DFT results

According to r²SCAN+rVV10, an N atom (in C2H6N; bonded to 2 C, and to Si of the surface) of reacted Zr(NMe2)4 (split into C6H18FN3Zr (with F from the slab, on O and Si) and C2H6N (on Si)) on (101) face of alpha-cristobalite (SiO2) bearing 4.9 fluorine atoms per square nanometer (at a coverage of 0.61/nm²) (remark: other products may be lower) has a N–C bond length of 1.46 Å, a N–Si bond length to the surface of 1.71 Å and a perpendicular height above the outermost heavy atom of the adsorbate-free substrate of -0.1 Å.

At the r²SCAN level, a pair made of a N dopant on an O site and a C dopant on an O site in sapphire (Al2O3) (C1-symmetric defect with net charge +1) (remark: the ground state's spin is unsure) shows a length of the defect's N-C bond of 1.383 Å and a net integrated spin magnetization of 2 μ_B.